Calculated properties

Ag2 Sc1 Y1 in P4/mmm was studied in PET-OMAD-S (machine-learned potential), where its energy of mixing from YAg and ScAg in the Pm-3m structure equals 24.88 meV/atom.